Computed values

The (Mg_Zn + Ag_Zn) complex in B4 zinc(II) oxide (charge 0, spin 1/2, about C1 symmetry, nucleus: O with 3 Zn at 1.95 to 1.96 Å and 1 Ag at 2.23 Å, 2.23 Å from the atom with the most spin) was studied in DD-PBE0 on HSE06 geometries, where its isotropic ¹⁷O hyperfine coupling a equals -29.0 MHz, its axial ¹⁷O hyperfine coupling b (A∥ = a + 2b) equals -22.0 MHz, its quadrupole coupling eQVzz/h of ¹⁷O equals -1.78 MHz and its net spin on the atom (in its Voronoi cell) equals 0.129 electrons.
Within rev-vdW-DF2, adsorbed AlH(CH3)2 on θ-CuAl2(101) with mixed Al/Cu termination (remark: this method missed its lab check) is found to have an adsorption energy (negative if bound) of -1.37 eV and a formation energy (against Al(s), CH4(g) and H2(g)) of 0.42 eV.
Within ωB97M-V//ωB97X-D3(BJ), the reactant complex of the gas-phase oxidative addition Cu(acac) + SiH2Cl2 → Cu(SiH2Cl)(acac)Cl (singlet; acac: acetylacetonate) (remark: not checked against measurements) is found to have an enthalpy at 298 K relative to the separated reactants of -67.1 kJ/mol.
A Zn atom (bonded to 4 O; 3.93 Å from the defect) at an O vacancy holding one H (charge +1; as H on metal; the missing O was bonded to 4 Zn; nearest metals Zn at 1.9 Å, Zn at 2.0 Å, Zn at 2.0 Å, Zn at 3.0 Å and Zn at 3.5 Å) in amorphous oxide of In and Zn in the atomic ratio 1:3 was studied in DFT-r2SCAN (remark: not checked against measurements; a learned potential made the glass; without the cell's charged background, about 0.2 eV higher per unit of positive charge; with the core hole its sign may differ), where its initial-state Zn 1s binding-energy shift (relative to its element's mean in the defect-free film) equals -0.10 eV and its initial-state Zn 1s binding-energy shift (relative to the same atom without the defect) equals 0.03 eV.
Within DFT-r2SCAN, interstitial O in a stack of amorphous Al2O3 between TiN(001) electrodes (2.1 Å inside the electrode from interface 1, 8.6×10¹³ per cm²) (remark: one site in one model; the defect moves or rebonds away from this site; includes a wider rearrangement of the stack; only its sign was checked against measurements) is found to have a shift of the electron barrier (positive if the effective work function rises) of -0.08 eV.
Within DFT-r2SCAN, F-43m GaAs containing 3.4×10²⁰ cm⁻³ of Sc_Ga defects (1.56% of Ga sites) (periodic array of neutral dopants, at the undoped r2SCAN lattice) (remark: not checked against measurements) is found to have a calculated change in the band gap from the dopants' lattice strain alone of -0.034 eV.
F_O in amorphous In-Ga-Zn-O (In:Ga:Zn = 3:1:1) (mean over sites) was studied in DD-PBE0 (remark: a learned potential made the glass; not checked against measurements; a lower hop is often missed; one hop doesn't show how mobile it is), where its lowest single-hop barrier (charge +1, F moves to another place) equals 1.50 eV.
Within rev-vdW-DF2//r²SCAN+rVV10, the reaction Sn(NH2)* + F* + NH3(g) → Sn(NH2)2* + HF(g) at a top Sn atom (originally bonded to 5 O and 1 F) on fluorinated (110) surface of rutile SnO2 bearing 9.3 F atoms per nm² (1.29 nm² cell) (remark: not checked against measurements; a state may be metastable; sensitive to the slab's thickness) is found to have a reaction energy of the ligand's uptake of 2.15 eV.
Sb on Mg's site in MgZnSe2 in P-4m2 (an ordered alloy) was studied in DFT-HSE06 (remark: the host's gap may be too narrow), where its transition level above valence band (+2/+1) equals 0.67 eV, its transition level below conduction band (+2/+1) equals 2.28 eV, its transition level above valence band (+1/0) equals 2.11 eV, its transition level below conduction band (+1/0) equals 0.83 eV, its transition level above valence band (0/-1) equals 2.71 eV and its transition level below conduction band (0/-1) equals 0.24 eV.
Within HSE06 ΔSCF on r²SCAN geometries, an O atom (neighbours Ga at 1.84 Å (which has 4 O), Ga at 1.96 Å (5 O), In at 2.11 Å (5 O)) in amorphous InGaZnO_x (In/Ga/Zn molar ratio 1/4/1) (defect-free, quenched sample 3) (remark: not checked against measurements; a learned potential made the glass) is found to have a core-level O 1s binding-energy shift (relative to its element's mean in the defect-free film) of -0.37 eV.
The point defect V_S in cubic zinc(II) sulfide (net spin 1 μB at charge -1 and 0 μB at charge -2) was studied in DD-r²SCAN, where its transition level above valence band (-1/-2) equals 3.37 eV and its transition level below conduction band (-1/-2) equals 0.56 eV.
Within ωB97M-V/SMD//B3LYP-D4, the aqueous reaction Si(OH)3(OS(O)2(OH)) + H2O2 → H2SO4 + Si(OH)3(OOH) (undissociated molecules at 1 mol/L in pure water, no explicit solvent) (remark: checked against only a few measurements) is found to have a Gibbs energy of reaction at 25 °C of 9.4 kJ/mol and an electronic energy of reaction of 18.1 kJ/mol.
The band of the symmetric C-H stretch of CH3 bonded to Al (one mode per cell) at the reacting site after the step AlMe3 → AlMe2* + Me* on bare Ru(0001) (1.0 nm² cell) was studied in rev-vdW-DF2 (remark: the product may have lower forms), where its mean length of the stretching bonds equals 1.103 Å.
Within rev-vdW-DF2//r²SCAN+rVV10, the reaction O-Zr(NEtMe)3* + N2H4 → O-Zr(NEtMe)2(NHNH2)* + HNEtMe (co-reactant's ligand exchange; following O-H* + Zr(NEtMe)4 → O-Zr(NEtMe)3* + HNEtMe; the grafted Zr is bonded to one O and one OH of the surface) on low-cristobalite SiO2(101) carrying 4.9 single (Q³) SiOH groups per 100 Å² (1.63 nm² cell) (remark: not checked against measurements; other bonds change too) is found to have a reaction energy (from the separated reactants to the separated products) of -1.35 eV and a reaction energy (from the separated reactants to the adsorbed products, before desorption) of -1.33 eV.
the Ni(PF3)4 adsorbate on the NiAl(110) slab with mixed Al–Ni termination and a pre-existing H adlayer of 11.0 atoms/nm² (1.64 nm² cell) was studied in rev-vdW-DF2 (remark: this method missed its lab check on clean surfaces), where its adsorption energy (negative if bound) equals -0.53 eV and its change in adsorption energy from the clean surface (positive if weaker) equals -0.08 eV.
Within G0W0@ωB97X-D3(BJ)//ωB97X-D3(BJ), gaseous RuF(CO)4 (name: tetracarbonylfluororuthenium) (remark: not checked against measurements) is found to have a binding energy of occupied level 1 (counted from the highest, with levels of like energy grouped) of 7.9 eV, a binding energy of occupied level 2 (counted from the highest, with levels of like energy grouped) of 9.7 eV, a binding energy of occupied level 3 (counted from the highest, with levels of like energy grouped) of 10.0 eV, a binding energy of occupied level 4 (counted from the highest, with levels of like energy grouped) of 10.2 eV, a binding energy of occupied level 5 (counted from the highest, with levels of like energy grouped) of 10.4 eV and a binding energy of occupied level 6 (counted from the highest, with levels of like energy grouped) of 10.6 eV.